With DFT (r2SCAN), we obtain for Mo on Zr's site in Pb2ZrTiO6 [R3m] (remark: the spin is unsure) a local moment on the Mo atom (charge -1, in its PAW sphere) of 2.25 μB.

Calculations on the Mo_i defect in sapphire (Al2O3) with DFT (r2SCAN) (remark: the spin is unsure; a lower state may be missing) yield a local moment on the Mo atom (charge +1, in its PAW sphere) of 0.83 μB.